Computed values

- BaPbTi2O6 [Fm-3m]: GGA-PBEsol lowest Γ-point phonon frequency excluding acoustic modes (imaginary reported as negative) -160.3 1/cm, average high-frequency dielectric constant 7.722, long-wavelength index of refraction (isotropic average) 2.779, double refraction (n_e − n_o) 0.000
- ordered MgS0.5Se0.5 [P4/mmm], +1.5% uniaxial strain along [110], other dimensions held: GGA-PBE lowest Γ-point phonon frequency excluding acoustic modes (imaginary reported as negative) 93.37 1/cm
- PdSi [P213]: GGA-PBEsol lowest Γ-point phonon frequency excluding acoustic modes (imaginary reported as negative) 67.19 1/cm
- BeZnSe2 [P3m1], +3% shear strain between [0001] and [11-20]: revPBE (remark: doubtful) lowest Γ-point phonon frequency excluding acoustic modes (imaginary reported as negative) 70.93 1/cm
- TiWO5 [Pmn21]: PET-MAD-S 1.6 (machine-learned potential) lowest Γ-point phonon frequency excluding acoustic modes (imaginary reported as negative) 28.24 1/cm
- MgCdNF [P3m1]: LDA (remark: doubtful) lowest Γ-point phonon frequency excluding acoustic modes (imaginary reported as negative) 70.93 1/cm
- vacancy-ordered double perovskite Cs2SnBr6 [Fm-3m]: LDA lowest Γ-point phonon frequency excluding acoustic modes (imaginary reported as negative) 36.64 1/cm
- MgZnNF [P-6m2]: PET-MAD-S 1.6+D3(BJ) (machine-learned potential) lowest Γ-point phonon frequency excluding acoustic modes (imaginary reported as negative) 151.5 1/cm
- ordered Sn0.5Ge0.5Se2 [Cmmm]: MACE-MPA-0 (machine-learned potential) lowest Γ-point phonon frequency excluding acoustic modes (imaginary reported as negative) -57.98 1/cm
- ordered K0.5Rb0.5CoF3 [Fm-3m]: PET-OMat-S (machine-learned potential) lowest Γ-point phonon frequency excluding acoustic modes (imaginary reported as negative) 73.53 1/cm
- In2S2Se [P-3m1]: PBE+D3(BJ) lowest Γ-point phonon frequency excluding acoustic modes (imaginary reported as negative) -125.5 1/cm
- tetragonal SrC2 [I4/mmm], -1.5% uniaxial strain along [110]: PET-OMAD-S (machine-learned potential) lowest Γ-point phonon frequency excluding acoustic modes (imaginary reported as negative) 178.3 1/cm
- LaPt2GeGa [Pmm2]: PET-MAD-S 1.6 (machine-learned potential) lowest Γ-point phonon frequency excluding acoustic modes (imaginary reported as negative) 41.32 1/cm
- PbSn [I-4m2]: r²SCAN lowest Γ-point phonon frequency excluding acoustic modes (imaginary reported as negative) 32.96 1/cm
- TiTa2Al9 [Fmmm], +0.5% biaxial strain in the (001) plane: PET-OMat-S (machine-learned potential) lowest Γ-point phonon frequency excluding acoustic modes (imaginary reported as negative) 81.84 1/cm
- Na2Cd3Te4 [P-43m], on the lattice of Na2Mg3Te4: PET-OMAD-S (machine-learned potential) lowest Γ-point phonon frequency excluding acoustic modes (imaginary reported as negative) 35.49 1/cm
- TlGaS2, sheet, +2% biaxial strain in its plane: r²SCAN lowest Γ-point phonon frequency excluding acoustic modes (imaginary reported as negative) 48.19 1/cm
- moncheite (PtTe2), -0.5% biaxial strain in the (10-10) plane: GGA-PBEsol lowest Γ-point phonon frequency excluding acoustic modes (imaginary reported as negative) 107.4 1/cm
- ordered W0.5Mo0.5Se2 [P-6m2], +1.5% biaxial strain in the (0001) plane: PBE+D3(BJ) lowest Γ-point phonon frequency excluding acoustic modes (imaginary reported as negative) 27.34 1/cm
- NiCO3 [R-3c]: GGA-PBEsol lowest Γ-point phonon frequency excluding acoustic modes (imaginary reported as negative) 217.5 1/cm
- YSc2AlN4 [I4/mmm]: PET-OMat-S (machine-learned potential) lowest Γ-point phonon frequency excluding acoustic modes (imaginary reported as negative) -231.1 1/cm
- Mn2PdZn [P4/mmm]: GGA-PBE (remark: not the ground state) lowest Γ-point phonon frequency excluding acoustic modes (imaginary reported as negative) 132.3 1/cm
- MoS2, two-dimensional (2D) nanosheet: LDA lowest Γ-point phonon frequency excluding acoustic modes (imaginary reported as negative) 288.7 1/cm
- PbFe2HfO6 [R3]: SevenNet-l3i5 (machine-learned potential) lowest Γ-point phonon frequency excluding acoustic modes (imaginary reported as negative) 76.77 1/cm